We ran PBEsol on HSE06 geometries on the V_O–Ti_Hf complex in ferroelectric orthorhombic HfO₂ (S = 1/2 center of charge +1 and roughly C1 symmetry, on the O site coordinated by 4 Hf at 2.18 Å on average) (remark: the electron may be partly the host's own) and found that its integrated spin density summed over all Hf sites is 0.10 electrons, its integrated spin density summed over all O sites is 0.17 electrons and its integrated spin density summed over all Ti sites is 0.73 electrons.